- Rb2NbSe2S [C2/m]: r2SCAN+rVV10 mean Bader basin volume (Rb) 29.7 Å³, mean Bader basin volume (Nb) 16.3 Å³, mean Bader basin volume (Se) 46.6 Å³, mean Bader basin volume (S) 34.0 Å³
- Fe3NiIr4 [I4/mmm]: DFT (r2SCAN) mean Bader basin volume (Fe) 9.3 Å³, mean Bader basin volume (Ni) 9.9 Å³, mean Bader basin volume (Ir) 16.8 Å³